clean C54-TiSi₂(001), surface Ti atom (bonded to 8 Si; 0.1 Å below the surface's top heavy atom; one of 8 alike) by r²SCAN ΔSCF on r²SCAN+rVV10 geometries (remark: its lab check passed, but had no case like this; the thin slab distorts; the surface is metastable, as it has a lower form; its calibration, in a metal, may not carry over) => Ti 2p3/2 core-level binding energy (CLBE, Fermi-level reference, aligned to one measured peak) 453.74 eV
bare TiN(100), surface Ti atom (bonded to 5 N, and to Cl of the adsorbate; 0.1 Å below the adsorbate-free surface's top heavy atom; one of 4 alike) beside intact adsorbed SiCl4, coverage 0.86 per nm² by r²SCAN ΔSCF on r²SCAN+rVV10 geometries (remark: its lab check passed, but had no case like this; its calibration, in a metal, may not carry over; at best metastable, as a reacted form is lower) => Ti 2p3/2 core-level binding energy (CLBE, Fermi-level reference, aligned to one measured peak) 454.75 eV